Calculated properties

According to r2SCAN meta-GGA, neutral interstitial Li in lanthanum yttrium chloride (LaYCl6) in P-6 (24-atom cell, from the pure elements) (remark: doubtful: it includes the strain energy of another functional's geometry) has a formation enthalpy of 0.04 eV.

At the MACE-MPA-0 (machine-learned potential) level, a neutral Al monovacancy (14-fold site) in Y-Fe-Al compound YFe4Al8 in I4/mmm (26-atom cell, from the pure elements) shows a formation enthalpy of 1.97 eV.

According to MACE-MPA-0+D3(BJ) (machine-learned potential), a neutral Cl monovacancy (next to 2 Ti) in ordered Hf0.5Ti0.5NCl in Pmm2 (24-atom cell, from the pure elements) has a formation enthalpy of 2.85 eV.

According to GGA-PBEsol, a neutral Ge monovacancy in ordered Ge0.25Si0.75 in R-3 (32-atom cell, Ge-rich) (remark: doubtful: it includes the strain energy of another functional's geometry) has a formation enthalpy of 1.90 eV.

According to RPBE, a neutral O monovacancy (next to 3 Be and 1 Mg) in beryllium magnesium oxide (BeMgO2) in P3m1 (36-atom cell, from the pure elements) (remark: doubtful: it includes the strain energy of another functional's geometry) has a formation enthalpy of 5.86 eV.

According to GGA-PBE, a neutral Sn-on-Ge antisite (site 6 of 7) in SnGe7 in R3m (32-atom cell, Sn-rich) (remark: doubtful: it includes the strain energy of another functional's geometry) has a formation enthalpy of 0.44 eV.

At the GGA-PBE level, a neutral Cd monovacancy (site 4 of 4) in Cd2ZnSe2Te in Cm (36-atom cell, from the pure elements) (remark: doubtful: it includes the strain energy of another functional's geometry) shows a formation enthalpy of 2.16 eV.

At the r2SCAN meta-GGA level, a neutral Mg monovacancy in Mg-Y-Ag compound MgYAg in P31m (27-atom cell, from the pure elements) shows a formation enthalpy of 1.54 eV.